Relaxed structures from a DFT study of Be on Al's site next to Ge on Al's site in AlN (P63mc)

They can include metastable forms, forms that only their symmetry keeps from distorting, and reference structures, such as a clean host or a free molecule. Many lattices were held, and may come from another functional. Learned potentials proposed many of the starting structures, and made any amorphous part.

A supercell with the defect (34 Al, 1 Be, 1 Ge and 36 N atoms, charge +1, net moment 1 μB), relaxed in r2SCAN:
72
Lattice="-7.7678 -2.6908 -4.9789 7.7678 2.6908 -4.9789 4.6607 -8.0725 4.9789" pbc="T T T"
N -1.555 -0.897 -8.068
N 1.552 -0.895 -8.056
Al -0.008 -1.795 -7.463
N -1.558 -4.487 -5.572
N 1.538 -4.471 -5.569
N 4.659 -4.482 -5.571
N -3.057 -1.753 -5.56
N -0.079 -1.753 -5.557
N 3.087 -1.791 -5.567
N 4.654 0.895 -5.562
Be -1.53 -0.873 -5.369
Al 1.548 -6.264 -4.978
Al 4.656 -6.259 -4.968
Al -3.088 -3.585 -4.977
Al -0.025 -3.556 -4.984
Al 3.095 -3.584 -4.979
Al 1.512 -0.898 -4.986
Al 4.65 -0.908 -4.977
Al 6.219 1.796 -4.986
N -4.662 -6.28 -3.082
N -1.551 -6.277 -3.08
N 1.554 -6.281 -3.079
N 4.662 -6.28 -3.079
N 7.767 -6.278 -3.095
N -3.112 -3.592 -3.082
N 0.003 -3.592 -3.082
N 3.109 -3.588 -3.078
N 6.215 -3.592 -3.079
N 1.56 -0.894 -3.082
N 4.663 -0.896 -3.079
N 7.765 -0.895 -3.08
N -1.552 -0.896 -2.848
Al -3.106 -7.169 -2.496
Al 0 -7.173 -2.521
Al 3.104 -7.181 -2.487
Al 6.188 -7.189 -2.477
Al -4.667 -4.495 -2.485
Al -1.55 -4.485 -2.492
Al 1.556 -4.489 -2.493
Al 4.657 -4.485 -2.482
Al 7.769 -4.458 -2.477
Al -3.131 -1.836 -2.469
Al 0.05 -1.822 -2.488
Al 3.114 -1.796 -2.493
Al 6.215 -1.793 -2.489
Al 9.317 -1.783 -2.489
Al 4.667 0.896 -2.519
N -1.518 -9.853 -0.587
N 3.107 -7.253 -0.579
N 0.001 -7.19 -0.591
N 6.219 -7.173 -0.593
N -1.555 -4.488 -0.592
N 1.555 -4.504 -0.591
N 4.655 -4.503 -0.586
N 7.77 -4.488 -0.59
N 10.885 -4.475 -0.585
N 0.013 -1.792 -0.586
N 3.118 -1.785 -0.589
Ge 0.045 -8.967 -0.004
Al -1.575 -6.269 0.008
Al 1.594 -6.299 0.002
Al 4.645 -6.311 -0.005
Al 7.761 -6.276 0.006
Al 0.003 -3.598 0.003
Al 3.109 -3.592 -0.003
Al 6.206 -3.591 -0.004
Al 1.568 -0.916 0.012
N 1.551 -6.275 1.897
N 4.668 -6.276 1.9
N 7.77 -6.278 1.903
Al 6.217 -7.177 2.461
Al 3.111 -7.121 2.495

A supercell with the defect (34 Al, 1 Be, 1 Ge and 36 N atoms, charge +1, net moment 1 μB), relaxed in HSE06:
72
Lattice="-7.7678 -2.6908 -4.9789 7.7678 2.6908 -4.9789 4.6607 -8.0725 4.9789" pbc="T T T"
N -1.555 -0.897 -8.066
N 1.553 -0.895 -8.055
Al -0.007 -1.796 -7.464
N -1.559 -4.487 -5.571
N 1.538 -4.471 -5.568
N 4.66 -4.482 -5.571
N -0.083 -1.752 -5.558
N 3.086 -1.791 -5.567
N -3.061 -1.749 -5.559
N 4.653 0.895 -5.56
Be -1.534 -0.874 -5.391
Al 1.549 -6.264 -4.977
Al 4.657 -6.259 -4.968
Al -3.088 -3.583 -4.979
Al -0.026 -3.555 -4.986
Al 3.096 -3.584 -4.979
Al 1.509 -0.898 -4.988
Al 4.649 -0.908 -4.977
Al 6.219 1.796 -4.984
N -4.662 -6.28 -3.082
N -1.55 -6.277 -3.079
N 1.554 -6.281 -3.078
N 4.663 -6.279 -3.079
N 7.768 -6.279 -3.102
N -3.112 -3.592 -3.082
N 0.003 -3.591 -3.082
N 3.109 -3.588 -3.078
N 6.216 -3.592 -3.079
N 1.559 -0.894 -3.081
N 4.664 -0.896 -3.078
N 7.765 -0.895 -3.08
N -1.553 -0.896 -2.837
Al -3.106 -7.169 -2.496
Al 0 -7.173 -2.52
Al 3.105 -7.179 -2.488
Al 6.189 -7.188 -2.478
Al -4.667 -4.495 -2.485
Al -1.55 -4.485 -2.493
Al 1.557 -4.489 -2.493
Al 4.657 -4.485 -2.482
Al 7.769 -4.459 -2.477
Al -3.137 -1.838 -2.465
Al 0.053 -1.825 -2.484
Al 3.114 -1.796 -2.493
Al 6.216 -1.794 -2.489
Al 9.316 -1.783 -2.489
Al 4.666 0.896 -2.519
N -1.511 -9.851 -0.584
N 3.106 -7.255 -0.58
N 0.001 -7.196 -0.588
N 6.22 -7.173 -0.593
N -1.554 -4.488 -0.591
N 1.555 -4.504 -0.591
N 4.655 -4.503 -0.585
N 7.77 -4.489 -0.59
N 10.886 -4.474 -0.583
N 0.013 -1.791 -0.585
N 3.118 -1.785 -0.589
Ge 0.046 -8.967 -0.005
Al -1.574 -6.269 0.008
Al 1.594 -6.3 0
Al 4.644 -6.312 -0.007
Al 7.761 -6.277 0.007
Al 0.004 -3.598 0.003
Al 3.11 -3.592 -0.004
Al 6.206 -3.592 -0.004
Al 1.568 -0.916 0.013
N 1.552 -6.275 1.896
N 4.668 -6.276 1.9
N 7.769 -6.278 1.904
Al 6.217 -7.177 2.462
Al 3.11 -7.115 2.499

A supercell with the defect (34 Al, 1 Be, 1 Ge and 36 N atoms, charge +1, net moment 1 μB), relaxed in PBEsol:
72
Lattice="-7.7678 -2.6908 -4.9789 7.7678 2.6908 -4.9789 4.6607 -8.0725 4.9789" pbc="T T T"
N -1.554 -0.897 -8.075
N 1.549 -0.897 -8.054
Al -0.016 -1.791 -7.454
N -1.559 -4.488 -5.573
N 1.539 -4.472 -5.568
N 4.659 -4.482 -5.57
N 3.087 -1.79 -5.566
N 4.656 0.897 -5.573
N -0.085 -1.752 -5.539
N -3.055 -1.749 -5.545
Be -1.537 -0.876 -5.274
Al 1.552 -6.267 -4.981
Al 4.656 -6.262 -4.971
Al -3.089 -3.585 -4.977
Al -0.024 -3.561 -4.983
Al 3.096 -3.584 -4.979
Al 1.514 -0.897 -4.985
Al 4.651 -0.906 -4.981
Al 6.219 1.796 -4.994
N -4.662 -6.28 -3.081
N -1.55 -6.278 -3.078
N 1.559 -6.283 -3.076
N 4.66 -6.282 -3.077
N 7.764 -6.277 -3.097
N -3.114 -3.595 -3.082
N 0.002 -3.596 -3.081
N 3.109 -3.587 -3.077
N 6.215 -3.592 -3.078
N 1.562 -0.894 -3.081
N 4.664 -0.893 -3.078
N 7.765 -0.891 -3.079
N -1.552 -0.895 -2.921
Al -3.107 -7.171 -2.496
Al 0.002 -7.173 -2.521
Al 3.106 -7.19 -2.477
Al 6.19 -7.188 -2.477
Al -4.667 -4.494 -2.486
Al -1.551 -4.485 -2.493
Al 1.557 -4.488 -2.494
Al 4.656 -4.486 -2.483
Al 7.769 -4.459 -2.476
Al -3.119 -1.828 -2.488
Al 0.036 -1.815 -2.509
Al 3.112 -1.794 -2.494
Al 6.215 -1.793 -2.491
Al 9.317 -1.784 -2.49
Al 4.674 0.9 -2.508
N -1.515 -9.852 -0.585
N 3.106 -7.258 -0.562
N 0 -7.192 -0.59
N 6.222 -7.172 -0.591
N -1.554 -4.488 -0.591
N 1.554 -4.503 -0.59
N 4.655 -4.504 -0.585
N 7.77 -4.489 -0.588
N 10.886 -4.477 -0.596
N 0.01 -1.79 -0.597
N 3.117 -1.785 -0.589
Ge 0.044 -8.966 -0.003
Al -1.574 -6.269 0.007
Al 1.59 -6.296 0.003
Al 4.648 -6.309 -0.004
Al 7.765 -6.277 0.006
Al 0.002 -3.594 0
Al 3.109 -3.591 -0.004
Al 6.206 -3.592 -0.004
Al 1.565 -0.915 0.009
N 1.548 -6.273 1.897
N 4.671 -6.275 1.9
N 7.775 -6.28 1.906
Al 6.219 -7.177 2.461
Al 3.11 -7.135 2.475

A supercell with the defect (34 Al, 1 Be, 1 Ge and 36 N atoms, charge +1, net moment 1 μB), relaxed in RPBE:
72
Lattice="-7.7678 -2.6908 -4.9789 7.7678 2.6908 -4.9789 4.6607 -8.0725 4.9789" pbc="T T T"
N -1.553 -0.896 -8.074
N 1.549 -0.897 -8.054
Al -0.014 -1.791 -7.454
N -1.558 -4.489 -5.573
N 1.538 -4.471 -5.568
N 4.658 -4.482 -5.57
N 3.086 -1.79 -5.566
N 4.656 0.896 -5.57
N -3.045 -1.751 -5.547
N -0.086 -1.751 -5.539
Be -1.534 -0.876 -5.295
Al 1.552 -6.266 -4.98
Al 4.654 -6.262 -4.97
Al -3.088 -3.586 -4.977
Al -0.024 -3.56 -4.984
Al 3.096 -3.584 -4.979
Al 1.513 -0.897 -4.986
Al 4.65 -0.906 -4.98
Al 6.219 1.796 -4.992
N -4.662 -6.28 -3.082
N -1.551 -6.278 -3.079
N 1.559 -6.282 -3.077
N 4.659 -6.282 -3.077
N 7.765 -6.277 -3.09
N -3.113 -3.595 -3.082
N 0.002 -3.596 -3.082
N 3.109 -3.587 -3.077
N 6.214 -3.592 -3.078
N 1.562 -0.894 -3.082
N 4.664 -0.893 -3.077
N 7.765 -0.891 -3.079
N -1.553 -0.895 -2.914
Al -3.107 -7.171 -2.496
Al 0.001 -7.172 -2.523
Al 3.105 -7.188 -2.477
Al 6.189 -7.189 -2.475
Al -4.667 -4.494 -2.486
Al -1.551 -4.486 -2.493
Al 1.557 -4.488 -2.494
Al 4.656 -4.486 -2.483
Al 7.768 -4.458 -2.475
Al -3.121 -1.83 -2.484
Al 0.039 -1.817 -2.507
Al 3.113 -1.794 -2.494
Al 6.215 -1.793 -2.491
Al 9.317 -1.783 -2.49
Al 4.675 0.899 -2.51
N -1.521 -9.855 -0.587
N 3.106 -7.26 -0.561
N 0 -7.185 -0.592
N 6.221 -7.173 -0.59
N -1.555 -4.487 -0.591
N 1.555 -4.502 -0.59
N 4.655 -4.504 -0.585
N 7.77 -4.488 -0.586
N 10.885 -4.477 -0.595
N 0.01 -1.791 -0.597
N 3.118 -1.784 -0.589
Ge 0.045 -8.966 -0.003
Al -1.575 -6.268 0.007
Al 1.592 -6.295 0.002
Al 4.647 -6.31 -0.004
Al 7.765 -6.277 0.006
Al 0.002 -3.595 0
Al 3.109 -3.591 -0.004
Al 6.206 -3.592 -0.004
Al 1.564 -0.917 0.01
N 1.548 -6.273 1.897
N 4.67 -6.275 1.9
N 7.774 -6.28 1.907
Al 6.218 -7.178 2.46
Al 3.11 -7.131 2.477
